Computed values

Formula, Space group, Theory, Result
Na2Mn(SeO4)2·2H2O, P21/c, r²SCAN+U, "electrons per atom (filled shells, O 2p) 5.0; band centre from the valence band top (filled shells, O 2p) -3.72 eV"
Cs2RbPaF8, "I-4m2, tetragonal", r²SCAN, "electrons per atom (filled shells, Cs 5p) 5.9; band centre from the valence band top (filled shells, Cs 5p) -4.24 eV; electrons per atom (filled shells, Rb 4p) 6.0; band centre from the valence band top (filled shells, Rb 4p) -6.84 eV; electrons per atom (filled shells, Pa 6d) 1.3; band centre from the valence band top (filled shells, Pa 6d) -2.34 eV"
Ca3SbAs, "Cmce, orthorhombic", r²SCAN+rVV10, "electrons per atom (filled shells, As 4p) 5.0; band centre from the valence band top (filled shells, As 4p) -1.65 eV"
Ta5Ga2Sn, "I4/mcm, tetragonal", r²SCAN, "electrons per atom (filled shells, Ta 5d) 4.1; band centre from the Fermi level (filled shells, Ta 5d) -1.97 eV; electrons per atom (filled shells, Ga 4s) 1.0; band centre from the Fermi level (filled shells, Ga 4s) -7.25 eV; electrons per atom (filled shells, Ga 4p) 2.4; band centre from the Fermi level (filled shells, Ga 4p) -3.15 eV"